| crystal | theory | energy from the start [eV] |
|---|---|---|
| Si: the Si(001) surface with 3 Si added, structure f9e7a1 | PBEsol | 1.12 |